{"compound": "FeAlF6", "space_group": "R-3", "method": "r2SCAN+U", "computed E_gap [eV]": 4.2}
{"compound": "CuAlF6", "space_group": "R-3", "method": "r2SCAN and HSE06", "frequency of the strongest IR mode [cm⁻¹]": 583, "IR intensity of the most intense mode [km/mol]": 1253, "infrared intensity sum [km/mol]": 3196, "max. polar LO freq. [cm⁻¹]": 735}
{"compound": "SrMoSbO6", "space_group": "P-31c, #163", "system": "calculated at 600 K", "method": "r2SCAN+U", "phonon thermal conductivity in the a direction inside one 100 nm grain [W/m·K]": 1.9, "grain-interior phonon thermal conductivity parallel to b at 100 nm grain size [W/m·K]": 1.9, "κ_L ∥ c (within one 100 nm grain) [W/m·K]": 1.1}
{"compound": "CaB2C6", "space_group": "Fmm2, #42", "method": "r²SCAN", "highest thickness-shear piezoelectric coupling K² [%]": 1.6, "max. e31,f (clamped film) [C m⁻²]": 0.94, "energy harvesting figure of merit in the optimum orientation [GPa]": 5.2}
{"compound": "Ca3CuIrO6", "space_group": "C2/c", "system": "at 600 K", "method": "r²SCAN", "phonon frequency at which cumulative κ_lat reaches 50% of the total [cm⁻¹]": 61, "phonon frequency at which cumulative κ_lat reaches 90% of the total [cm⁻¹]": 275}
{"compound": "ErNi2P2", "space_group": "I4/mmm", "method": "r²SCAN", "TCR at 300 K [% per K]": 0.38, "electrical resistivity at 77 K [uOhm cm]": 2.3, "resistivity of a 8 nm nanowire along the most favorable of the three axes at 300 K [uOhm cm]": 26, "300 K current-weighted mean free path of conduction electrons [nm]": 9.9, "Drude scattering time τ at 300 K [fs]": 15, "Wiedemann–Franz estimate of κ_e at T = 300 K [W/m·K]": 42}
{"compound": "CdZnSe2", "space_group": "Cm", "system": "holes", "method": "HSE06+SOC", "largest ratio of power factor to scattering time at 300 K with a thermopower of at least 100 μV/K in magnitude [×10¹⁰ W/(m K² s)]": 6.6, "largest ratio of power factor to scattering time at 600 K with a thermopower of at least 100 μV/K in magnitude [×10¹⁰ W/(m K² s)]": 22}
{"compound": "Zn2AlCr3S8", "space_group": "R-3m", "method": "r²SCAN", "distance to the convex hull [meV per atom]": 0.0, "energy of cohesion [eV atom⁻¹]": 4.01, "volumetric mass density [g/cm3]": 3.78}